DFT results

Task: estimate the r2SCAN result for the recoil ejection of GeH2 from the surface of dimerized Si0.5Ge0.5(100) (2×1) precovered with one H per dimer atom and loaded with an additional 2.4 HCl per nm² (entire GeH2 fragment knocked perpendicularly away from the surface, initially held by 2 Ge–Si bonds with its Ge atom 3.18 Å lower than the highest atom, lateral cell area 1.22 nm², 0 K).
Answer: mean length of its Ge-Si bonds to the surface (before the kick) 2.40 Å, mean Ge-H bond length within the group (before the kick) 1.54 Å and total Bader charge of the group (before the kick) -0.22 e